Relaxed structures from a DFT study of a Ga vacancy near the interface of pseudomorphic Al0.5Ga0.5N on GaN(0001)

They can include metastable forms and reference structures, such as a clean host or a free molecule. Learned potentials proposed many of the starting structures, and made any amorphous part.

A periodic cell (Al80Ga239N320, charge +4, net moment 1 μB), relaxed in HSE06:
639
Lattice="12.7344 11.0283 0 -12.7344 11.0283 0 0 0 25.6158" pbc="T T T"
N -7.964 10.099 0.628
N -9.528 12.834 0.57
N 0.006 1.831 0.727
N -4.775 4.585 0.679
N -1.585 4.587 0.72
N 1.599 4.574 0.67
N 4.778 4.585 0.722
N -6.37 7.337 0.688
N -3.179 7.343 0.724
N 0.004 7.337 0.675
N 3.186 7.343 0.717
N 6.364 7.342 0.675
N -11.145 10.096 0.733
N -4.77 10.1 0.736
N -1.591 10.098 0.679
N 1.595 10.101 0.72
N 4.773 10.1 0.675
N 7.96 10.104 0.721
N 11.14 10.103 0.679
N -6.359 12.86 0.7
N -3.184 12.857 0.674
N 0.004 12.859 0.722
N 3.182 12.857 0.677
N 6.37 12.86 0.722
N 9.552 12.858 0.678
N -4.777 15.615 0.671
N -1.59 15.617 0.722
N 1.588 15.612 0.68
N 4.778 15.613 0.725
N -3.181 18.377 0.722
N -0.003 18.371 0.681
N 3.184 18.363 0.735
Ga -3.189 3.665 1.344
Ga 3.182 3.652 1.325
Ga -4.774 6.415 1.349
Ga 1.591 6.425 1.344
Ga -6.365 9.167 1.345
Ga 0.002 9.178 1.341
Ga 6.36 9.187 1.34
Ga -11.135 11.937 1.341
Ga -7.966 11.921 1.314
Ga -1.582 11.931 1.346
Ga 4.771 11.938 1.339
Ga -3.18 14.697 1.347
Ga 3.179 14.689 1.343
Ga -4.779 17.464 1.346
Ga 0.001 3.675 1.364
Ga -1.583 6.427 1.357
Ga 4.779 6.444 1.361
Ga -9.552 9.169 1.36
Ga -3.163 9.175 1.365
Ga 3.19 9.191 1.353
Ga 9.55 9.189 1.358
Ga -4.738 11.923 1.38
Ga 1.602 11.942 1.354
Ga 7.961 11.944 1.355
Ga 11.129 11.934 1.353
Ga -6.358 14.728 1.379
Ga 0.007 14.697 1.357
Ga 6.373 14.696 1.356
Ga 1.579 17.44 1.354
Ga 4.782 17.442 1.367
Ga -1.59 17.456 1.359
Ga -0.021 20.199 1.356
N -3.182 3.67 3.296
N 0.005 3.67 3.303
N 3.185 3.656 3.271
N -4.776 6.427 3.299
N -1.588 6.427 3.303
N 1.594 6.42 3.292
N 4.777 6.424 3.301
N -9.545 9.187 3.297
N -6.372 9.186 3.289
N -3.181 9.185 3.307
N -0.001 9.18 3.293
N 3.186 9.182 3.3
N 6.366 9.182 3.293
N 9.553 9.186 3.304
N -11.13 11.945 3.282
N -7.958 11.94 3.257
N -4.774 11.943 3.307
N -1.594 11.939 3.295
N 1.594 11.941 3.302
N 4.774 11.94 3.293
N 7.963 11.943 3.303
N 11.145 11.941 3.299
N -6.365 14.696 3.303
N -3.187 14.697 3.295
N 0.001 14.699 3.304
N 3.181 14.698 3.296
N 6.37 14.7 3.304
N -4.778 17.453 3.294
N -1.591 17.457 3.304
N 1.588 17.455 3.302
N 4.777 17.456 3.309
N -0.001 20.213 3.301
Ga 0.003 1.831 3.938
Ga -4.774 4.588 3.944
Ga -1.593 4.589 3.942
Ga 1.596 4.586 3.939
Ga 4.77 4.588 3.939
Ga -6.366 7.344 3.945
Ga -3.182 7.343 3.943
Ga 0.003 7.345 3.942
Ga 3.182 7.347 3.94
Ga 6.368 7.349 3.943
Ga -11.142 10.104 3.937
Ga -7.957 10.104 3.941
Ga -4.775 10.097 3.944
Ga -1.587 10.102 3.944
Ga 1.592 10.103 3.937
Ga 4.776 10.105 3.939
Ga 7.957 10.105 3.938
Ga 11.141 10.105 3.948
Ga -9.545 12.857 3.94
Ga -6.369 12.857 3.941
Ga -3.176 12.863 3.948
Ga 0.002 12.86 3.939
Ga 3.186 12.86 3.94
Ga 6.366 12.86 3.938
Ga 9.551 12.862 3.944
Ga -4.769 15.621 3.948
Ga -1.59 15.618 3.941
Ga 1.594 15.615 3.945
Ga 4.775 15.613 3.941
Ga -3.184 18.376 3.94
Ga 0 18.374 3.948
Ga 3.183 18.371 3.943
N 0.005 1.833 5.89
N -4.774 4.593 5.895
N -1.589 4.59 5.894
N 1.597 4.588 5.89
N 4.773 4.588 5.889
N -3.183 7.348 5.894
N 0.002 7.346 5.893
N 3.183 7.346 5.891
N 6.366 7.347 5.893
N -6.367 7.352 5.895
N -11.141 10.109 5.889
N -7.959 10.11 5.89
N -4.778 10.106 5.893
N -1.592 10.105 5.894
N 1.591 10.105 5.89
N 4.775 10.106 5.891
N 7.958 10.106 5.891
N 11.144 10.107 5.897
N -9.547 12.861 5.888
N -6.371 12.861 5.889
N -3.185 12.862 5.896
N -0.001 12.863 5.891
N 3.184 12.864 5.892
N 6.367 12.863 5.891
N 9.553 12.863 5.895
N -4.778 15.618 5.895
N -1.593 15.62 5.892
N 1.592 15.621 5.895
N 4.775 15.621 5.894
N -3.185 18.377 5.892
N 0 18.379 5.897
N 3.183 18.381 5.894
Ga -3.183 3.674 6.531
Ga 0.002 3.671 6.532
Ga 3.184 3.67 6.535
Ga -4.775 6.43 6.532
Ga -1.591 6.429 6.531
Ga 1.593 6.428 6.53
Ga 4.774 6.429 6.53
Ga -9.551 9.188 6.534
Ga -6.368 9.187 6.534
Ga -3.183 9.186 6.531
Ga 0.002 9.186 6.529
Ga 3.183 9.188 6.527
Ga 6.366 9.188 6.528
Ga 9.549 9.188 6.53
Ga -11.141 11.944 6.535
Ga -7.959 11.944 6.539
Ga -4.776 11.943 6.533
Ga -1.59 11.943 6.531
Ga 1.592 11.944 6.528
Ga 4.776 11.945 6.527
Ga 7.958 11.945 6.529
Ga 11.144 11.946 6.532
Ga -6.369 14.7 6.533
Ga -3.182 14.702 6.532
Ga 0 14.701 6.53
Ga 3.184 14.701 6.531
Ga 6.367 14.701 6.53
Ga -4.776 17.46 6.53
Ga -1.593 17.459 6.531
Ga 1.592 17.458 6.532
Ga 4.775 17.458 6.531
Ga 0.001 20.217 6.533
N -3.184 3.677 8.486
N 0.002 3.674 8.492
N 3.183 3.672 8.491
N -4.777 6.434 8.486
N -1.593 6.433 8.488
N 1.591 6.429 8.486
N 4.774 6.429 8.488
N -9.551 9.193 8.494
N -6.371 9.192 8.489
N -3.186 9.19 8.488
N -0.001 9.189 8.483
N 3.182 9.189 8.484
N 6.366 9.19 8.482
N 9.551 9.19 8.486
N -11.14 11.948 8.493
N -7.961 11.948 8.493
N -4.779 11.947 8.49
N -1.593 11.946 8.485
N 1.591 11.947 8.485
N 4.775 11.947 8.482
N 7.959 11.948 8.486
N 11.146 11.949 8.488
N -6.37 14.701 8.492
N -3.184 14.704 8.485
N -0.001 14.704 8.486
N 3.183 14.705 8.485
N 6.366 14.705 8.487
N -4.776 17.461 8.484
N -1.592 17.462 8.487
N 1.592 17.462 8.486
N 4.774 17.462 8.488
N 0.003 20.221 8.489
Ga 0 1.836 9.127
Ga -4.776 4.596 9.118
Ga -1.595 4.595 9.12
Ga 1.593 4.595 9.123
Ga 4.772 4.594 9.125
Ga -6.368 7.352 9.12
Ga -3.187 7.351 9.121
Ga -0.001 7.353 9.116
Ga 3.181 7.353 9.117
Ga 6.368 7.354 9.114
Ga -11.144 10.111 9.129
Ga -7.959 10.111 9.128
Ga -4.777 10.107 9.122
Ga -1.592 10.109 9.117
Ga 1.59 10.109 9.117
Ga 4.775 10.111 9.113
Ga 7.957 10.11 9.117
Ga 11.143 10.11 9.117
Ga -9.551 12.866 9.13
Ga -6.37 12.864 9.128
Ga -3.182 12.866 9.117
Ga -0.001 12.865 9.118
Ga 3.184 12.867 9.115
Ga 6.365 12.866 9.118
Ga 9.55 12.868 9.116
Ga -4.774 15.625 9.116
Ga -1.592 15.623 9.119
Ga 1.593 15.624 9.117
Ga 4.773 15.623 9.121
Ga -3.185 18.38 9.118
Ga 0.001 18.381 9.118
Ga 3.182 18.379 9.122
N 0.002 1.836 11.095
N -4.776 4.601 11.076
N -1.597 4.597 11.081
N 1.596 4.596 11.088
N 4.768 4.594 11.093
N -6.368 7.357 11.079
N -3.19 7.354 11.083
N -0.001 7.356 11.074
N 3.179 7.355 11.078
N 6.368 7.357 11.071
N -11.145 10.116 11.097
N -7.959 10.118 11.092
N -4.78 10.109 11.083
N -1.593 10.112 11.075
N 1.587 10.111 11.077
N 4.775 10.114 11.071
N 7.955 10.112 11.077
N 11.143 10.113 11.075
N -9.55 12.869 11.097
N -6.375 12.864 11.096
N -3.183 12.869 11.075
N -0.004 12.868 11.078
N 3.184 12.871 11.072
N 6.363 12.869 11.078
N 9.551 12.871 11.074
N -4.774 15.627 11.074
N -1.595 15.624 11.079
N 1.593 15.628 11.075
N 4.771 15.627 11.082
N -3.186 18.382 11.078
N 0.002 18.385 11.077
N 3.181 18.383 11.085
Ga -3.191 3.679 11.712
Ga -0.004 3.682 11.701
Ga 3.179 3.675 11.729
Ga -4.781 6.435 11.716
Ga -1.594 6.439 11.701
Ga 1.587 6.441 11.709
Ga 4.775 6.444 11.695
Ga -9.551 9.19 11.707
Ga -6.368 9.189 11.716
Ga -3.183 9.193 11.704
Ga -0.004 9.194 11.711
Ga 3.183 9.198 11.698
Ga 6.362 9.195 11.708
Ga 9.549 9.194 11.699
Ga -7.966 11.95 11.733
Ga -4.77 11.947 11.702
Ga -1.593 11.948 11.711
Ga 11.134 11.947 11.71
Ga -11.14 11.952 11.726
Ga 1.593 11.952 11.699
Ga 4.771 11.95 11.71
Ga 7.957 11.952 11.699
Ga -6.362 14.711 11.698
Ga -3.184 14.706 11.709
Ga 0.002 14.707 11.7
Ga 3.18 14.706 11.712
Ga 6.366 14.709 11.702
Ga -4.778 17.465 11.708
Ga -1.591 17.464 11.699
Ga 1.589 17.461 11.715
Ga 4.776 17.465 11.708
Ga -0.007 20.218 11.713
N -3.219 3.667 13.685
N 0.023 3.702 13.663
N 3.152 3.657 13.729
N -4.811 6.424 13.69
N 1.558 6.427 13.682
N -1.566 6.458 13.661
N 4.804 6.465 13.656
N -9.522 9.21 13.67
N -6.399 9.178 13.691
N -3.158 9.214 13.665
N -0.034 9.18 13.682
N 3.211 9.216 13.656
N 6.335 9.182 13.678
N 9.578 9.214 13.657
N -7.997 11.94 13.734
N -1.621 11.934 13.682
N 4.743 11.937 13.68
N 11.106 11.935 13.684
N -11.106 11.974 13.713
N -4.741 11.966 13.665
N 1.622 11.971 13.657
N 7.985 11.972 13.657
N -6.332 14.732 13.661
N -3.212 14.691 13.681
N 0.031 14.727 13.658
N 3.153 14.693 13.683
N 6.394 14.729 13.661
N 1.562 17.45 13.689
N -4.806 17.452 13.68
N -1.563 17.483 13.658
N 4.804 17.487 13.671
N -0.034 20.205 13.688
Al 1.574 4.614 14.246
Ga 4.791 4.619 14.249
Al 6.369 7.366 14.25
Ga -0.02 1.851 14.261
Al -4.783 4.602 14.259
Ga -1.602 4.607 14.268
Al -6.37 7.357 14.269
Ga -3.187 7.36 14.273
Al -0.008 7.364 14.254
Ga 3.182 7.368 14.263
Ga -11.145 10.096 14.269
Al -7.96 10.098 14.257
Ga -4.775 10.111 14.276
Al -1.595 10.115 14.258
Ga 1.591 10.119 14.266
Al 4.772 10.118 14.253
Ga 7.957 10.12 14.264
Al 11.134 10.113 14.254
Al -9.554 12.873 14.307
Ga -6.346 12.881 14.255
Al -3.177 12.872 14.253
Ga 0.004 12.873 14.267
Al 3.181 12.872 14.255
Ga 6.364 12.875 14.268
Al 9.539 12.874 14.254
Al -4.766 15.635 14.25
Ga -1.587 15.628 14.266
Al 1.591 15.625 14.257
Ga 4.775 15.628 14.273
Ga -3.181 18.389 14.264
Al -0.004 18.379 14.256
Ga 3.184 18.381 14.28
N 0.002 1.866 16.232
N -4.815 4.589 16.163
N -1.572 4.622 16.235
N 1.536 4.604 16.152
N 4.822 4.644 16.222
N -6.404 7.348 16.179
N -0.043 7.347 16.158
N -3.163 7.377 16.24
N 3.208 7.38 16.231
N 6.341 7.351 16.152
N -11.121 10.108 16.244
N -7.991 10.079 16.168
N -1.632 10.098 16.16
N 1.616 10.134 16.231
N 4.74 10.101 16.154
N 7.986 10.138 16.229
N 11.106 10.098 16.159
N -6.311 12.901 16.23
N -3.206 12.856 16.156
N 0.031 12.889 16.231
N 3.15 12.856 16.156
N 6.39 12.893 16.231
N 9.507 12.86 16.157
N -4.798 15.619 16.152
N -1.561 15.644 16.23
N 1.56 15.611 16.159
N 4.801 15.65 16.237
N -3.153 18.406 16.229
N -0.036 18.36 16.159
N -4.758 10.129 16.251
N -9.582 12.859 16.336
N 3.21 18.408 16.253
Ga 3.174 3.796 16.722
Al -11.224 11.91 16.745
Ga -7.871 11.903 16.731
Ga -3.205 3.682 16.791
Al -0.016 3.693 16.783
Ga -4.788 6.435 16.802
Al -1.596 6.447 16.789
Ga 1.569 6.466 16.787
Al 4.789 6.476 16.779
Al -9.547 9.192 16.811
Ga -6.376 9.183 16.825
Al -3.18 9.198 16.795
Ga -0.013 9.201 16.79
Al 3.186 9.21 16.785
Ga 6.357 9.205 16.787
Al 9.546 9.2 16.784
Ga -1.591 11.949 16.791
Ga 11.102 11.946 16.787
Al -4.741 11.954 16.784
Al 1.598 11.958 16.787
Ga 4.763 11.952 16.791
Al 7.951 11.96 16.785
Al -6.344 14.734 16.77
Ga -3.184 14.707 16.787
Al 0.007 14.711 16.787
Ga 3.174 14.703 16.794
Al 6.366 14.714 16.791
Ga -4.78 17.473 16.784
Al -1.592 17.464 16.785
Ga 1.579 17.455 16.793
Al 4.778 17.466 16.8
Ga -0.032 20.198 16.789
Al -9.552 12.89 18.625
N 0.031 3.701 18.689
N 3.155 3.699 18.74
N -1.566 6.461 18.691
N 4.811 6.473 18.683
N -9.509 9.242 18.739
N -3.161 9.219 18.699
N 3.215 9.219 18.686
N 9.578 9.219 18.684
N -11.138 11.958 18.681
N -4.733 11.974 18.685
N 1.627 11.972 18.686
N 7.985 11.977 18.684
N 0.035 14.729 18.687
N 6.396 14.734 18.691
N -6.329 14.751 18.673
N -1.562 17.483 18.685
N 4.806 17.494 18.701
N -3.223 3.672 18.759
N -4.823 6.437 18.772
N 1.555 6.425 18.758
N -6.441 9.218 18.829
N -0.036 9.18 18.756
N 6.333 9.187 18.752
N -1.619 11.934 18.757
N 4.741 11.937 18.755
N 11.1 11.937 18.759
N -7.967 11.959 18.755
N -3.215 14.692 18.756
N 3.152 14.693 18.759
N -4.806 17.458 18.751
N 1.56 17.451 18.762
N -0.043 20.2 18.761
Ga -0.02 1.857 19.295
Al -4.794 4.605 19.323
Ga -1.601 4.613 19.318
Al 1.572 4.61 19.292
Ga 4.802 4.632 19.278
Al -6.388 7.366 19.339
Ga -3.184 7.364 19.325
Al -0.017 7.363 19.312
Ga 3.188 7.378 19.309
Al 6.371 7.374 19.308
Ga -11.159 10.1 19.304
Ga -4.766 10.126 19.326
Al -1.598 10.114 19.319
Ga 1.597 10.124 19.318
Al 4.768 10.119 19.318
Ga 7.96 10.128 19.316
Al 11.121 10.11 19.312
Ga -6.335 12.903 19.27
Al -3.172 12.873 19.314
Ga 0.016 12.875 19.317
Al 3.178 12.869 19.32
Ga 6.366 12.88 19.32
Al 9.525 12.877 19.312
Al -4.763 15.644 19.308
Ga -1.578 15.63 19.317
Al 1.588 15.618 19.319
Ga 4.78 15.629 19.326
Ga -3.173 18.396 19.313
Al -0.013 18.367 19.313
Ga 3.189 18.378 19.32
Al -7.992 10.18 19.363
N -4.82 4.588 21.219
N 1.551 4.572 21.2
N -0.049 7.339 21.211
N -6.426 7.369 21.238
N 6.349 7.356 21.208
N -1.63 10.09 21.218
N 4.738 10.094 21.215
N 11.096 10.095 21.215
N 3.15 12.848 21.216
N -3.187 12.851 21.215
N 9.493 12.862 21.21
N -6.083 13.036 21.205
N -4.788 15.637 21.211
N 1.558 15.596 21.215
N -0.043 18.333 21.212
N 0.012 1.855 21.271
N -1.559 4.611 21.286
N 4.83 4.65 21.265
N -3.16 7.37 21.292
N 3.212 7.372 21.283
N -11.155 10.08 21.283
N -4.75 10.13 21.305
N 1.62 10.127 21.285
N 7.987 10.14 21.283
N 0.042 12.883 21.283
N 6.389 12.891 21.285
N -1.558 15.635 21.285
N 4.804 15.648 21.291
N -3.143 18.41 21.281
N 3.21 18.393 21.288
N -8.063 10.254 21.416
Ga -4.768 17.493 21.849
Ga -3.208 3.683 21.858
Al -0.014 3.68 21.865
Ga 3.187 4.062 21.939
Ga -4.788 6.428 21.862
Al -1.595 6.436 21.859
Ga 1.555 6.496 21.854
Al 4.809 6.515 21.851
Al -9.654 9.112 21.911
Ga -6.321 9.173 21.923
Al -3.162 9.183 21.864
Ga -0.01 9.197 21.856
Al 3.188 9.211 21.855
Ga 6.357 9.213 21.855
Al 9.536 9.197 21.856
Al -4.684 11.927 21.863
Ga -1.566 11.937 21.852
Ga 4.762 11.948 21.856
Ga 11.047 11.937 21.857
Al 1.606 11.951 21.856
Al 7.942 11.958 21.857
Ga -3.176 14.704 21.85
Al 0.009 14.699 21.856
Ga 3.176 14.692 21.859
Al 6.366 14.708 21.86
Al -6.326 14.793 21.858
Al -1.598 17.447 21.857
Ga 1.567 17.423 21.86
Al 4.776 17.454 21.872
Ga -0.091 20.139 21.862
Al -11.501 11.728 21.971
N -8.425 11.443 22.063
N -8.304 11.545 23.318
N 0.035 3.686 23.75
N 4.813 6.443 23.743
N 3.22 9.202 23.749
N 9.58 9.213 23.75
N -11.165 11.935 23.744
N -6.319 14.753 23.745
N -3.216 3.65 23.813
N 3.163 3.634 23.77
N -4.8 6.397 23.817
N -1.553 6.447 23.752
N 1.563 6.398 23.804
N -9.574 9.126 23.773
N -6.368 9.125 23.845
N -3.144 9.204 23.758
N -0.028 9.159 23.813
N 6.33 9.171 23.811
N -4.701 11.946 23.753
N -1.601 11.911 23.81
N 4.742 11.923 23.814
N 11.096 11.922 23.808
N 1.635 11.958 23.751
N 7.99 11.965 23.751
N -3.219 14.676 23.815
N 0.031 14.71 23.752
N 3.148 14.676 23.817
N 6.404 14.718 23.755
N 1.537 17.413 23.815
N -4.806 17.461 23.807
N -1.566 17.473 23.751
N 4.808 17.467 23.764
N -0.055 20.182 23.814
Al -9.644 12.856 24.311
Ga -0.058 1.857 24.422
Al -4.78 4.577 24.402
Ga -1.603 4.601 24.394
Al 1.551 4.599 24.413
Ga 4.806 4.622 24.424
Al -6.357 7.291 24.419
Ga -3.174 7.342 24.395
Al -0.007 7.347 24.401
Ga 3.189 7.363 24.392
Al 6.368 7.364 24.4
Al -7.976 9.892 24.39
Ga -11.171 10.043 24.436
Ga -4.743 10.08 24.427
Al -1.581 10.094 24.402
Ga 1.601 10.108 24.39
Al 4.77 10.108 24.397
Ga 7.957 10.115 24.392
Al 11.119 10.1 24.407
Al -3.108 12.863 24.404
Ga 0.028 12.859 24.393
Al 3.184 12.855 24.398
Ga 6.367 12.863 24.391
Al 9.527 12.862 24.403
Ga -1.572 15.622 24.393
Al 1.583 15.594 24.402
Ga 4.781 15.601 24.396
Al -4.727 15.678 24.402
Ga 3.165 18.295 24.417
Ga -3.171 18.396 24.394
Al -0.017 18.351 24.408
Ga -6.018 13.052 24.486
